(-111)-oriented monoclinic HfO2 after surface hydroxylation (2.3 × 10¹⁴ terminal and 2.3 × 10¹⁴ bridging OH groups/cm²), surface Hf atom (bonded to 6 O, and to O of the adsorbate; 2.0 Å below the adsorbate-free surface's top heavy atom) beside reacted COS (turned into CHO2S (with OH from the slab, on Hf)), 0.76 nm⁻² coverage by r2SCAN ΔSCF on r2SCAN+rVV10 geometries (remark: its lab check passed, but had no case like this; other products may be lower; less sure for a transition metal in a compound) → core-level Hf 4f7/2 binding-energy shift (relative to the substrate's own line) 0.18 eV, initial-state part of the Hf 4f7/2 shift (relative to the substrate's own line) 0.13 eV, final-state (screening) part of the Hf 4f7/2 shift (relative to the substrate's own line) 0.05 eV